{"compound": "rhodium at the [1-10] tilt Σ3 (112) symmetric coincidence-site-lattice grain boundary in BCC Mo", "system": "areal solute density 1/0.73 nm⁻²", "method": "r²SCAN", "remark": "this method missed its lab check", "E_seg at the most favorable segregation site, relative to a substitutional site in bulk Mo (negative if bound) [eV]": -0.55}